[r2SCAN] Mg₂Ag₃Zn₄ (#12): hyperbolic bandwidth = 0.00 eV, average interband dielectric loss factor ε″ over the 800–2500 nm band = 39
[r2SCAN] Sr₂Mg₂Cu (#15): hyperbolic bandwidth = 0.00 eV, average interband dielectric loss factor ε″ over the 800–2500 nm band = 37
[r2SCAN] LaPt₂GeSi (#129): hyperbolic bandwidth = 0.00 eV, average interband dielectric loss factor ε″ over the 800–2500 nm band = 34
[r2SCAN] Hf₂TaAu (#123): hyperbolic bandwidth = 0.00 eV, average interband dielectric loss factor ε″ over the 800–2500 nm band = 38
[r2SCAN] C14 Ta₂Ni₃Si: hyperbolic bandwidth = 0.00 eV, average interband dielectric loss factor ε″ over the 800–2500 nm band = 42
[r2SCAN] Ba₂PdAu₃Zn₄ (#115): hyperbolic bandwidth = 0.00 eV, average interband dielectric loss factor ε″ over the 800–2500 nm band = 36
[r2SCAN] CaPdAl₄ (#63): hyperbolic bandwidth = 0.00 eV, average interband dielectric loss factor ε″ over the 800–2500 nm band = 39
[r2SCAN] Mg₂Pt₃Ge₂ (#160): hyperbolic bandwidth = 0.00 eV, average interband dielectric loss factor ε″ over the 800–2500 nm band = 40
[r2SCAN] Au₂InSb (#6): hyperbolic bandwidth = 0.00 eV, average interband dielectric loss factor ε″ over the 800–2500 nm band = 59
[r2SCAN] BaMg3Ag2 (P6/mmm): hyperbolic bandwidth = 0.00 eV, average interband dielectric loss factor ε″ over the 800–2500 nm band = 42
[r2SCAN] Y₄RuZn₃ (#123): hyperbolic bandwidth = 0.00 eV, average interband dielectric loss factor ε″ over the 800–2500 nm band = 20
[r²SCAN+rVV10] Sr₄Bi₂N (#139): hyperbolic bandwidth = 0.08 eV, average interband dielectric loss factor ε″ over the 800–2500 nm band = 7.7
[r2SCAN] Mg₅InGa (#15): hyperbolic bandwidth = 0.00 eV, average interband dielectric loss factor ε″ over the 800–2500 nm band = 62
[r2SCAN] PdIn4Ga (I41/amd): hyperbolic bandwidth = 0.00 eV, average interband dielectric loss factor ε″ over the 800–2500 nm band = 43
[r2SCAN] YRuPtGe2 (I-4m2): hyperbolic bandwidth = 0.00 eV, average interband dielectric loss factor ε″ over the 800–2500 nm band = 26
[r2SCAN] Ba2Zn7Ga (P-4m2): hyperbolic bandwidth = 0.00 eV, average interband dielectric loss factor ε″ over the 800–2500 nm band = 34
[r2SCAN] CaPd6In (P-6m2): hyperbolic bandwidth = 0.00 eV, average interband dielectric loss factor ε″ over the 800–2500 nm band = 37
[r2SCAN] CaPdCu₄ (#187): hyperbolic bandwidth = 0.00 eV, average interband dielectric loss factor ε″ over the 800–2500 nm band = 31
[r2SCAN] La2PdCu4Ge3 (P-4m2): hyperbolic bandwidth = 0.00 eV, average interband dielectric loss factor ε″ over the 800–2500 nm band = 33
[r2SCAN] Ca₂Ir₅Si₄ (#69): hyperbolic bandwidth = 0.10 eV, average interband dielectric loss factor ε″ over the 800–2500 nm band = 27
[r2SCAN] SrLaMg₂ (#123): hyperbolic bandwidth = 0.00 eV, average interband dielectric loss factor ε″ over the 800–2500 nm band = 37
[r2SCAN] LaSc₂Co (#123): hyperbolic bandwidth = 0.00 eV, average interband dielectric loss factor ε″ over the 800–2500 nm band = 30
[r2SCAN] Ca₂Pt₃In (#166): hyperbolic bandwidth = 0.00 eV, average interband dielectric loss factor ε″ over the 800–2500 nm band = 48
[r2SCAN] LaZn₇ (#71): hyperbolic bandwidth = 0.00 eV, average interband dielectric loss factor ε″ over the 800–2500 nm band = 45